Formula  Functional  Remark  Result
amorphous As$_{0.07}$Sb$_{0.38}$S$_{0.55}$  r²SCAN with HSE06's shift  a learned potential made the glass; this method failed a lab check: Tauc gap, between like materials  computed optical band gap E$_{g}$ from the Tauc plot 1.60 eV
amorphous aluminum silicon oxynitride (Si/(Al+Si) = 0.41, N/(N+O) = 0.42)  r²SCAN with HSE06's shift  a learned potential made the glass  computed optical band gap E$_{g}$ from the Tauc plot 5.12 eV; refractive index (633 nm) 1.804
amorphous zirconium aluminum silicon oxynitride (Al/(Zr+Al+Si) = 0.25, Si/(Zr+Al+Si) = 0.2, N/(N+O) = 0.28)  r²SCAN with HSE06's shift  a learned potential made the glass  computed optical band gap E$_{g}$ from the Tauc plot 3.88 eV; refractive index (633 nm) 2.151
amorphous Hf86Ti9Al5 oxide  r²SCAN with HSE06's shift  a learned potential made the glass  computed optical band gap E$_{g}$ from the Tauc plot 4.39 eV; refractive index (633 nm) 2.118
amorphous Y$_{0.83}$Si$_{0.17}$O$_{1.58}$  r²SCAN with HSE06's shift  a learned potential made the glass  computed optical band gap E$_{g}$ from the Tauc plot 5.45 eV; refractive index (633 nm) 1.910
amorphous Zr$_{0.83}$Sc$_{0.17}$O$_{1.92}$  r²SCAN with HSE06's shift  a learned potential made the glass  computed optical band gap E$_{g}$ from the Tauc plot 5.12 eV; refractive index (633 nm) 2.181
amorphous Hf65Zr22Al7Sc6 oxide  r²SCAN with HSE06's shift  a learned potential made the glass  computed optical band gap E$_{g}$ from the Tauc plot 5.24 eV; refractive index (633 nm) 2.110
amorphous Ta$_{0.7}$Ba$_{0.17}$Ge$_{0.13}$O$_{2.18}$  r²SCAN with HSE06's shift  a learned potential made the glass  computed optical band gap E$_{g}$ from the Tauc plot 4.79 eV; refractive index (633 nm) 1.983
amorphous Ge$_{0.41}$Sb$_{0.19}$Te$_{0.27}$Se$_{0.13}$  r²SCAN with HSE06's shift  a learned potential made the glass; this method failed a lab check: Tauc gap, between like materials  computed optical band gap E$_{g}$ from the Tauc plot 0.462 eV
amorphous Ge50Te33Se17  r²SCAN with HSE06's shift  a learned potential made the glass; this method failed a lab check: Tauc gap, between like materials  computed optical band gap E$_{g}$ from the Tauc plot 0.448 eV
amorphous Sn$_{0.76}$Ge$_{0.24}$O$_{x}$  r²SCAN with HSE06's shift  a learned potential made the glass  computed optical band gap E$_{g}$ from the Tauc plot 2.42 eV; refractive index (633 nm) 2.002
amorphous Nb$_{0.61}$Si$_{0.29}$Te$_{0.1}$O$_{2.3}$  r²SCAN with HSE06's shift  a learned potential made the glass  computed optical band gap E$_{g}$ from the Tauc plot 4.23 eV; refractive index (633 nm) 1.935
amorphous silicon aluminum zirconium strontium oxynitride (Al/(Si+Al+Zr+Sr) = 0.23, Zr/(Si+Al+Zr+Sr) = 0.23, Sr/(Si+Al+Zr+Sr) = 0.12, N/(N+O) = 0.44)  r²SCAN with HSE06's shift  a learned potential made the glass  computed optical band gap E$_{g}$ from the Tauc plot 3.78 eV; refractive index (633 nm) 1.973
amorphous Ge$_{0.08}$Se$_{0.77}$S$_{0.15}$  r²SCAN with HSE06's shift  a learned potential made the glass; this method failed a lab check: Tauc gap, between like materials  computed optical band gap E$_{g}$ from the Tauc plot 1.62 eV
amorphous Si$_{0.24}$Se$_{0.76}$  r²SCAN with HSE06's shift  a learned potential made the glass; this method failed a lab check: Tauc gap, between like materials  computed optical band gap E$_{g}$ from the Tauc plot 1.93 eV
amorphous Al$_{0.76}$Si$_{0.24}$O$_{1.62}$  r²SCAN with HSE06's shift  a learned potential made the glass  computed optical band gap E$_{g}$ from the Tauc plot 5.83 eV; refractive index (633 nm) 1.644